Computed values

## SrCo4Si6 [I-42m]
r2SCAN results
reflectivity at 450 nm: 51 %
reflectivity at 550 nm: 49 %
reflectivity at 633 nm: 48 %
reflectivity at 650 nm: 48 %

## Na2PdSiP2 [Ibam]
r2SCAN results
electric field gradient (EFG) Vzz at sodium nuclei: 1.10 ×10²¹ V/m²
electric field gradient asymmetry η at the sodium nucleus: 0.42
Na NQCC (absolute value): 2.75 MHz
highest-frequency Na NQR line: 1.42 MHz
electric field gradient (EFG) Vzz at silicon nuclei: 0.66 ×10²¹ V/m²
electric field gradient asymmetry η at the silicon nucleus: 0.22

## Nb11W [Immm]
r2SCAN results
DOS at EF with SOC: 1.23 per eV per atom
binding energy per atom relative to free atoms (SOC included): 6.46 eV atom⁻¹

## Rb2Na4Be2O5 [P42/mnm]
r2SCAN results
in-plane (ab) hole effective mass: 16 m0
hole effective mass along [001]: 16 m0